First-principles data

Within r2SCAN, the (001) face of Ba2GaSe [Cmcm, No. 63] (6.8 Å slab) is found to have an average nearest-neighbor distance ⟨dNN⟩ of 2.947 angstrom, a film thickness measured between the outermost atomic centers of 4.729 angstrom and a minimum nearest-neighbour distance of 2.482 angstrom. Within r2SCAN+rVV10, the (001) face of NaP [P212121, No. 19] (10.0 Å slab) is found to have an ionization potential (IP) of 2.7 eV. Within PBEsol, a (100) film of Br5InNa4 (~14 Å thick ({310} of the parent cubic lattice)) is found to have an EA of 2.0 eV. Within PBEsol, PtCu5 [Cm] is found to have a N(E) within ~0.4 eV of EF of 0.391 states/eV per atom.